Simulation summary

Compound  Symmetry  Case  Theory  Remark  Result
YPt₅  P6/mmm  -  SevenNet-0 (machine-learned potential)  -  volume 18.5 Å³ per atom
HfSiC2  Cm  +1.2% shear strain between [001] and [010]  DFT (PBE)  -  hole mass (harmonic mean over directions) 1.088 m_e
LaCoAl₂  Cmmm  +3% biaxial strain in the (001) plane  DFT (PBE)  -  lattice constant a 4.397 Å; lattice constant b 18.58 Å; lattice constant c 4.028 Å; density 5.083 g/cm³; mean distance to the nearest neighbour 2.668 Å; shortest distance from Al to its first shell of neighbours 2.416 Å
Ru₂CoNiAl₄  Cmmm  -1% biaxial strain in the (001) plane  DFT (LDA)  -  calculated band gap 0.00 eV
KScZr2O6  Amm2  -  PW91  -  hole mass (harmonic mean over directions) 1.797 m_e
GeBi₃SbSe₇  P3m1  -  rev-vdW-DF2  -  density 6.923 g/cm³; mean distance to the nearest neighbour 2.875 Å; lattice constant a 4.117 Å; lattice constant c 22.45 Å; mean distance from the Se site to its first shell of neighbours 2.942 Å
Mg₃SnSe₂Te₂  Pmmm  +0.75% uniaxial strain along [001]  DFT (r2SCAN)  -  density of states within about 0.2 eV of the Fermi level 0.044 states/eV per atom; energy relative to the unstrained cell 0.380 meV/atom; uniaxial stress, positive in tension 0.646 GPa
SrAl₂Si₂  P-3m1  at 1 GPa  PW91  -  volume 22.4 Å³ per atom
LuNi₅  P6/mmm  +1% uniaxial strain along [1-100]  DFT (PBEsol)  -  density of states within about 0.2 eV of the Fermi level 1.055 states/eV per atom; spin polarisation near the Fermi level -34.75 %; largest spin moment on one atom 0.379 μB
SnSi₂O₆  C222  -  SevenNet-l3i5 (machine-learned potential)  -  volume 16.5 Å³ per atom
EuZn₂CSe  P3m1  -  DFT (PBE)  doubtful  density of states within about 0.2 eV of the Fermi level 0.325 states/eV per atom; spin polarisation near the Fermi level 96.78 %
LiInSn₂O₆  Pmm2  -1% biaxial strain in the (001) plane  DFT (PBEsol)  -  lattice constant a 3.418 Å; lattice constant b 7.845 Å; lattice constant c 5.086 Å; density 5.541 g/cm³; mean distance to the nearest neighbour 1.996 Å; shortest distance from O to its first shell of neighbours 1.914 Å
YSc₂In₂N₅  Cm  -  r2SCAN+rVV10  -  hole mass (harmonic mean over directions) 0.557 m_e
Pb3ZrTi2O9  Cmmm  -  revPBE  -  hole mass (harmonic mean over directions) 0.524 m_e
Zr₅Sn₃O  P6₃/mcm  +4.5% shear strain between [0001] and [1-100]  PET-OMAD-S (machine-learned potential)  -  energy relative to the unstrained cell 6.787 meV/atom; shear stress 2.727 GPa
W₃Ni  Pm-3m  -  DFT (PBEsol)  -  lowest optical phonon at the zone centre (negative if imaginary) 152.1 cm⁻¹